orthorhombic Be7P3ON9 in Pmm2; r²SCAN+rVV10; shear modulus G 195 GPa; modulus of elasticity in tension 458 GPa
ZrAs2 in P4/nmm, (001) surface, sites: 2; RPA, on RPBE's structures; ΔE_ads of CO at the RPA level -0.41 eV
Zr3AsS4 in R-3m; r²SCAN; shear modulus G 20 GPa; modulus of elasticity in tension 50 GPa
monoclinic Sc14K4S21 in C2/m; GGA-PBEsol; average volume per atom 21.9 A^3/atom
Hf3Os2Au2 in I4/mmm; r²SCAN; shear modulus G 83 GPa; modulus of elasticity in tension 220 GPa
rhombohedral SrGeF6 in R-3; DD-r²SCANH with spin-orbit coupling; computed bandgap 12.24 eV
Li7Sr8Mg2MnGa8Al14N31 in P1; HSE; computed min. direct gap 3.02 eV; computed SOC-corrected band gap 2.98 eV
tetragonal V2ZrLa2N6 in I4/mmm; r²SCAN; net magnetization 0.00 μ_B/atom
rhombohedral Nb3Ta4C6 in R3, dilute limit of O doping; r²SCAN; enthalpy of solution of O substituting for C -2.14 eV; E_sol(O_C) at the solubility limit 1.81 eV; change in supercell volume on replacing one carbon atom with oxygen -1.1 Å^3
hexagonal BiKO3 in P6322, (0001)-oriented surface; r²SCAN; IP 4.68 eV
TiSi2P2SeS in Pnma; r²SCAN; shear modulus G 19 GPa; modulus of elasticity in tension 47 GPa
spinel CdY2Se4; DD-RSH-CAM with spin-orbit coupling; computed bandgap 1.75 eV
Zr2TaSn2C2 in R-3m; r²SCAN; average volume per atom 16.8 A^3/atom
orthorhombic Pd3Ge in Pnma, (021)-oriented surface; r²SCAN; surface energy γ 1.47 J/m²
triclinic Sn23Sr7Sb2O32 in P1, (110)-oriented surface; r²SCAN; surface energy γ 0.36 J/m²
orthorhombic Al2CuNaS4 in Pmn21; HSE; computed bandgap 3.15 eV